| Crystal | Symmetry | System | Method | Remark | E_f [eV/atom] | measured |
|---|---|---|---|---|---|---|
| W3ZrS4Te4 | P3m1 | - | PET-OMat-S (machine-learned potential) | doubtful: it includes the strain energy of another functional's geometry | -0.53 | - |
| hexagonal Co9ErIn2 | P63/mmc | - | PBE | - | -0.02 | - |
| tetragonal CrO6VW | P-421m | - | PBEsol | - | -2.22 | - |
| monoclinic Mn2O8Se3 | C2/c | - | PBE+U | - | -1.55 | - |
| Sr2Mg2NiF10 | C2/m | - | PBE+U | - | -3.66 | - |
| SrGeN2 | P4/nmm | - | PBE+D2 | - | -0.56 | - |
| trigonal ordered Si0.125Ge0.875 | P3m1 | - | PBEsol | - | 0.01 | - |
| rhombohedral CTaTiV | R3m | - | RPBE | doubtful: it includes the strain energy of another functional's geometry | -0.32 | - |
| TiPt2CoSi4 | Pm | - | r²SCAN+rVV10 | doubtful: it includes the strain energy of another functional's geometry | -0.53 | - |
| monoclinic IIn4O4P | C2/m | - | PBEsol | - | -0.98 | - |
| Heusler AgAuZn2 | - | - | PBEsol+SOC | doubtful: it includes the strain energy of another functional's geometry | -0.14 | - |
| InGaBN3 | I4mm | - | PBE | - | 0.54 | - |
| monoclinic ordered Ta0.5Nb0.5W | C2/m | C2/m order with 67% unlike pairs | SCAN | doubtful: it includes the strain energy of another functional's geometry | -0.05 | - |
| tetragonal aluminium niobate | P-4m2 | - | PBE | - | -2.65 | - |
| cubic IrMo | Pm-3m | - | PBE | - | 0.30 | - |
| monoclinic N2OSiTi | Cc | - | optB88-vdW | doubtful: it includes the strain energy of another functional's geometry | -1.96 | - |
| hexagonal Si6Ta3V7 | P-62m | - | SCAN | doubtful: it includes the strain energy of another functional's geometry | -0.58 | - |
| orthorhombic Ag2Ga2SeTe3 | Fmm2 | - | PET-MAD-S 1.6 (machine-learned potential) | - | -0.21 | - |
| Li2ZnO2 | P21/c | - | PW91 | doubtful: it includes the strain energy of another functional's geometry | -1.64 | - |
| orthorhombic CaO2Pb | Pmma | - | PBEsol | - | -2.00 | - |
| Ba7V6Al7 | P-3m1 | - | PBE | - | 0.26 | - |
| hexagonal MoPt9 | P-6m2 | - | r2SCAN | - | -0.03 | - |
| monoclinic ordered Sn0.5Ge0.5Se2 | C2 | - | PET-OMat-S (machine-learned potential) | doubtful: it includes the strain energy of another functional's geometry | -0.20 | - |
| CrNbS2O10 | P4 | - | PBEsol | - | -1.73 | - |
| hexagonal ordered WS0.5Se1.5 | P-6m2 | - | rev-vdW-DF2 | - | -0.65 | - |
| monoclinic O6Si2Ti | C2 | - | PBEsol | - | -2.91 | - |
| monoclinic GeLi4Se6Si | Cm | - | PBE | - | -0.84 | - |
| cubic AsBaNiO6Sr | F-43m | - | PBEsol | - | -1.86 | - |
| 2H-SiC | P63mc | started as wurtzite | SevenNet-0+D3(BJ) (machine-learned potential) | - | -0.32 | SiC (phase not stated): formation enthalpy -65.3 kJ/mol (298 K, marked uncertain) |
| sulvanite-type Cu3NbS4 | P-43m | - | PBE | - | -0.62 | - |
| WVSe2Te2 | P-6m2 | - | PBE | doubtful: it includes the strain energy of another functional's geometry | -0.39 | - |
| rhombohedral As4CdIn4Te | R3m | - | MACE-MPA-0 (machine-learned potential) | - | -0.27 | - |